r²SCAN+rVV10 gives Ir on Pb's site in rock-salt PbSe in Fm-3m a Q_Bader(Ir), q = +1 of 0.36 e.